(110)-oriented Ti2CN surface [P4/mmm], 6.4 Å thick | PET-OMat-S (machine-learned potential) | E_surf: 1.35 J/m2
Nb2W3S5Se5 [Cm], 2D sheet, layer number N = 1 | optB88-vdW (remark: doubtful: it includes the strain energy of another functional's geometry) | ΔEf: -0.80 eV/atom
(001)-oriented alpha-TeO2 surface, 7.4 Å thick | GGA-PBEsol | E_surf: 0.14 J/m2
Hf3ZrSe8 [C2/m], sheet, 2 layers | optB88-vdW | electron affinity (EA): 5.28 eV
ordered In0.75Ga0.25As0.5Sb0.5 [Cm] | PET-MAD-S 1.6 (machine-learned potential) | K0: 50 GPa
V6Ni16Si7 G-phase | GGA-PBE | ΔEf: -0.46 eV/atom
(11-20)-oriented ordered PbS0.5Se0.5 surface [R-3m], 10.6 Å thick | GGA-PBEsol | average nearest-neighbor distance ⟨dNN⟩: 2.854 angstrom | extent of the slab's atomic coordinates along the surface normal: 8.463 angstrom | shortest interatomic distance: 2.789 angstrom
CsRbAs2O4 [Pmc21] | r2SCAN meta-GGA (remark: doubtful) | effective mass of electrons: 2.68 m_e
(100)-oriented ordered Sr0.5Ca0.5TiO3 surface [I-42m], 8.1 Å thick | r2SCAN meta-GGA | electron affinity (EA): 3.54 eV
IrRu [C2/m] | MS2 (remark: doubtful: it includes the strain energy of another functional's geometry) | ΔEf: -0.04 eV/atom
(0001)-oriented SnO2 surface [P3_221], 6.4 Å thick | r2SCAN meta-GGA | electron affinity (EA): 6.55 eV; vs expt.: SnO2 (P42/mnm): electron affinity 4.8 eV
InCu3O2 [P2], (100) surface, 9.1 Å film | GGA-PBE | E_surf: 0.40 J/m2